DFT results

- tetragonal Hf2WB2 (space group P4/mbm): DFT (PBEsol) room-temperature resistivity 13.5 μΩ·cm
- hexagonal ZrCuSn (space group P-6m2), constrained to the ZrCuGa lattice: DFT (r2SCAN) room-temperature resistivity 131.9 μΩ·cm
- rock-salt TaC (space group Fm-3m), +1.6% biaxial strain in the (110) plane, other dimensions held: DFT (r2SCAN) (remark: doubtful) room-temperature resistivity 25.9 μΩ·cm [measured: unstrained TaC (fcc, Fm-3m): resistivity = 30 μΩ cm (pyrolytic deposit)]
- rhombohedral Pd3In2S2 (space group R-3m): DFT (r2SCAN) room-temperature resistivity 61.9 μΩ·cm
- YSc2Rh3 (space group P4/mmm): DFT (r2SCAN) room-temperature resistivity 5.1 μΩ·cm
- orthorhombic LaO (space group Fddd): DFT (PBEsol) (remark: doubtful) room-temperature resistivity 65.6 μΩ·cm [measured: LaO (NaCl type, Fm-3m): resistivity = 270 μΩ cm (300 K)]
- tetragonal TiTaAl6 (space group P4/mmm): DFT (r2SCAN) room-temperature resistivity 15.9 μΩ·cm
- TaTiGe (space group P-62m): DFT (r2SCAN) (remark: doubtful) room-temperature resistivity 132.5 μΩ·cm